Simulation summary

| Compound | Symmetry | System | Theory | Remark | Surface energy [J/m2] |
|---|---|---|---|---|---|
| rhombohedral Mg$_2$HgZn$_2$Se$_5$ (magnesium mercury zinc selenide) | R3m | (11-20) face, 4.1 Å film | PET-OMat-S (machine-learned potential) | - | 0.22 |
| hexagonal SrRuGe$_3$ (strontium ruthenium germanide) | P6$_3$/mmc | (11-20) face, 9.2 Å film | PET-OMat-S (machine-learned potential) | - | 0.86 |
| cubic MgZrCo$_2$ intermetallic | Fm-3m | (110) face, 4.3 Å film | PBEsol | - | 1.82 |
| tetragonal ScRhCoSi$_2$ (scandium rhodium cobalt silicide) | I-4m2 | (100) face, 5.8 Å film | r²SCAN | - | 2.28 |
| Fe2Pt3Al | Cmmm | (010) surface, 5.8 Å film | PBEsol | - | 2.14 |
| Nb5In | P4/mmm | (110) surface, 9.6 Å film | HISS | doubtful: it includes the strain energy of another functional's geometry | 2.28 |
| rhombohedral CaSn$_2$Bi$_2$ intermetallic | R-3m | (0001) face, 8.9 Å film | r2SCAN+D3(BJ) | doubtful: it includes the strain energy of another functional's geometry | 0.37 |
| rhombohedral Co$_3$Cu intermetallic | R-3m | (11-20) face, 4.9 Å film | r2SCAN+rVV10 | doubtful: it includes the strain energy of another functional's geometry | 2.70 |
| tetragonal Pt$_5$Zn intermetallic | P4/mmm | (110) face, 9.7 Å film | vdW-DF3-opt2 | doubtful: it includes the strain energy of another functional's geometry | 2.14 |
| tetragonal CaAuBi$_2$ intermetallic | P4/nmm | (101) face, 12.6 Å film | HSE06 | doubtful: it includes the strain energy of another functional's geometry | 0.41 |
| hexagonal TiAuAl intermetallic | P6$_3$/mmc | (11-20) face, 4.4 Å film | PBEsol | - | 1.64 |
| hexagonal Sc$_3$RuAl$_3$Sn$_2$ intermetallic | P-62m | (10-10) face, 6.0 Å film | vdW-DF-cx | doubtful: it includes the strain energy of another functional's geometry | 1.41 |
| orthorhombic LaCrSe$_3$ (lanthanum chromium selenide) | Pnma | (010) face, 5.9 Å film | PET-OMat-S (machine-learned potential) | - | 0.72 |
| monoclinic Sn$_5$GeSe$_6$ | C2/m | (010) face, 12.5 Å film | WC | doubtful: it includes the strain energy of another functional's geometry | 0.47 |
| rhombohedral GeSi$_3$C | R-3m | (11-20) face, 3.6 Å film | PBEsol | - | 0.91 |
| orthorhombic AuAg$_5$Zn$_6$ intermetallic | Cmmm | (010) face, 13.1 Å film | r²SCAN | - | 0.97 |
| cubic TiTaW$_2$ intermetallic | F-43m | (110) face, 6.7 Å film | HSE12s+SOC | doubtful: it includes the strain energy of another functional's geometry | 2.95 |
| ilmenite-type ZnSiO$_3$ | - | (11-20) face, 9.5 Å film | r²SCAN | - | 1.35 |
| Ba3Cu2O6 | I4/mmm | (101) surface, 3.8 Å film | vdW-DF-cx | doubtful: it includes the strain energy of another functional's geometry | 1.03 |
| rhombohedral CuGePS | R3m | (11-20) face, 3.7 Å film | HSE06 | doubtful: it includes the strain energy of another functional's geometry | 0.46 |
| Sr6GeN2 | C2/m | (010) surface, 10.5 Å film | PET-OMAD-S (machine-learned potential) | - | 0.28 |
| monoclinic Co$_3$PtNi$_2$ intermetallic | C2/m | (100) face, 11.4 Å film | PET-OMat-S (machine-learned potential) | - | 2.12 |
| AgBaAsTe₃ (110) | P2₁/m, no. 11 | thickness t = 11.6 Å | vdW-DF-cx | doubtful: it includes the strain energy of another functional's geometry | 0.49 |
| tetragonal Ti$_4$RhPd intermetallic | P4/mmm | (101) face, 11.6 Å film | PBEsol | - | 2.34 |
| TlPO3 | P21/c | (001) surface, 6.0 Å film | r²SCAN | - | 0.18 |
| BaAg2HfSe4 | I222 | (001) surface, 4.2 Å film | optB88-vdW | doubtful: it includes the strain energy of another functional's geometry | 0.39 |
| cubic HfGe (hafnium germanide) | Fm-3m | (001) face, 5.4 Å film | r2SCAN+SOC | - | 1.07 |
| monoclinic La$_2$AgF$_8$ (lanthanum silver fluoride) | C2/m | (010) face, 11.3 Å film | SevenNet-l3i5 (machine-learned potential) | - | 0.36 |
| monoclinic Sc$_4$CoSb (scandium cobalt antimonide) | C2/c | (110) face, 12.8 Å film | r2SCAN+rVV10 | - | 1.06 |
| hexagonal LaYO$_3$ (lanthanum yttrium oxide) | P6/mmm | (10-11) face, 16.2 Å film | PBEsol | - | 0.75 |
| layered perovskite Sr2RuO4 | I4/mmm | (100) surface, 3.8 Å film | SevenNet-l3i5 (machine-learned potential) | - | 0.75 |
| tetragonal BaIrNiAs$_2$ (barium iridium nickel arsenide) | I-4m2 | (100) face, 10.0 Å film | r2SCAN-L | doubtful: it includes the strain energy of another functional's geometry | 0.69 |